Calculated properties

compound  case  theory  result
aqueous-phase [Y(NO$_{3}$)(H$_{2}$O)$_{7}$]2+  capped square antiprismatic, singlet, ligand bound by 2 O; ligand, in any protonation state: nitrate  B3LYP-D4/C-PCM with no outer waters  O–H bond length for the most positively charged H 0.971 Å; ZPE 486.6 kJ/mol; CN of Y 9
water-solvated [Ge(C$_{4}$H$_{4}$O$_{6}$)(OH)$_{2}$(H$_{2}$O)] complex  trigonal bipyramidal, singlet, ligand bound by 1 alcohol O and 1 carboxyl O, protonated at alcohol O and carboxyl O; ligand, in any protonation state: L-tartrate  B3LYP-D4/C-PCM with no outer waters  O–H bond length for the most positively charged H 0.975 Å; ZPE 384.3 kJ/mol; CN of Ge 5
[BaCl(H$_{2}$O)$_{7}$]⁺(aq)  distorted dodecahedral, singlet  B3LYP-D4/C-PCM with no outer waters  O–H bond length for the most positively charged H 0.970 Å; ZPE 426.6 kJ/mol; CN of Ba 8
water-solvated [Zn(HCO$_{3}$)(OH)(H$_{2}$O)$_{3}$] complex  trigonal bipyramidal, singlet, ligand bound by 1 O, protonated at O; ligand, in any protonation state: carbonate  B3LYP-D4/C-PCM with no outer waters  O–H bond length for the most positively charged H 0.971 Å; ZPE 297.4 kJ/mol; CN of Zn 5
aqueous [Al(C7H5O2)(H2O)5]²⁺  octahedral, singlet, ligand bound by 1 carboxyl O; ligand, in any protonation state: benzoate  B3LYP-D4/C-PCM with no outer waters  O–H bond length for the most positively charged H 0.972 Å; ZPE 609.5 kJ/mol; CN of Al 6
aqueous-phase [Sn(C$_{6}$H$_{5}$N$_{3}$)(H$_{2}$O)$_{3}$]2+  distorted seesaw, singlet, ligand bound by 1 ring N, protonated at ring N; ligand, in any protonation state: benzotriazole  B3LYP-D4/C-PCM with no outer waters  O–H bond length for the most positively charged H 0.974 Å; ZPE 475.9 kJ/mol; CN of Sn 4
aqueous-phase [In(C$_{3}$H$_{6}$NO$_{3}$)(H$_{2}$O)$_{4}$]2+  octahedral, singlet, ligand bound by 1 amine N and 1 carboxyl O, protonated at alcohol O; ligand, in any protonation state: L-serinate  B3LYP-D4/C-PCM with no outer waters  O–H bond length for the most positively charged H 0.974 Å; ZPE 534.4 kJ/mol; CN of In 6
[Cd(C$_{3}$H$_{4}$N$_{2}$)(OH)(H$_{2}$O)$_{4}$]⁺(aq)  octahedral, singlet, ligand bound by 1 ring N, protonated at ring N; ligand, in any protonation state: imidazole  B3LYP-D4/C-PCM with no outer waters  O–H bond length for the most positively charged H 0.970 Å; ZPE 469.8 kJ/mol; CN of Cd 6
[FeCl$_{2}$(H$_{2}$O)$_{4}$]⁺(aq)  sextet state, octahedral geometry  B3LYP-D4/C-PCM with no outer waters  O–H bond length for the most positively charged H 0.973 Å; ZPE 266.9 kJ/mol; CN of Fe 6
water-solvated [Co(C$_{4}$H$_{5}$NO$_{4}$)(H$_{2}$O)$_{3}$] complex  octahedral, quartet, ligand bound by 1 amine N and 2 carboxyl O; ligand, in any protonation state: iminodiacetate  B3LYP-D4/C-PCM with no outer waters  O–H bond length for the most positively charged H 0.971 Å; ZPE 455.6 kJ/mol; CN of Co 6
[Cu(C$_{2}$H$_{6}$O$_{7}$P$_{2}$)(H$_{2}$O)]- (solvent: water)  distorted T-shaped, singlet, ligand bound by 2 phosphoryl O, protonated at alcohol O and phosphoryl O ×2; ligand, in any protonation state: 1-hydroxyethane-1,1-diphosphonate  B3LYP-D4/C-PCM with no outer waters  O–H bond length for the most positively charged H 0.971 Å; ZPE 345.3 kJ/mol; CN of Cu 3
aqueous [Ge(OH)(H2O)3]⁺  seesaw, singlet  B3LYP-D4/C-PCM with no outer waters  O–H bond length for the most positively charged H 0.974 Å; ZPE 223.6 kJ/mol; CN of Ge 4